First-principles data

transition-state theory on optB88-vdW//r²SCAN+rVV10 (no better than guessing on published processes) run on bare Mo(110) versus amorphous Si2N2O with 1.7 NH2, 3.4 OH and 3.4 NH per nm², initial uptake of bis(ethylbenzene)molybdenum with no inhibitor, precursor at 10 Pa (remark: r2SCAN+rVV10 missed its lab check on sticking probabilities; first steps on ideal surfaces, not a film's selectivity; one patch of a glass that a learned potential made; the limits are for a further step that takes 1 s or no time; the slab has a lower form; this approach missed its lab check on selectivity; uptake on Mo(110) may be too high; uptake on Si2N2O is rough) finished: lower bound on the base-10 logarithm of the uptake rate on Mo(110) relative to Si₂N₂O at 150 °C = 8.5, lower bound on the base-10 logarithm of the uptake rate on Mo(110) relative to Si₂N₂O at 250 °C = 8.1, lower bound on the base-10 logarithm of the uptake rate on Mo(110) relative to Si₂N₂O at 350 °C = 7.7, maximum log10 ratio of uptake rates, Mo(110) over Si₂N₂O, at 150 °C (upper bound) = 14.4, maximum log10 ratio of uptake rates, Mo(110) over Si₂N₂O, at 250 °C (upper bound) = 15.2, maximum log10 ratio of uptake rates, Mo(110) over Si₂N₂O, at 350 °C (upper bound) = 15.8